Calculated properties

crystal  space group  functional  remark  energy of mixing from Li3TaSSe3 and Na3TaSSe3 in the R3m structure [meV/atom]
Li2NaSSe3Ta  Cm  SG4  doubtful: it includes the strain energy of another functional's geometry  -4.236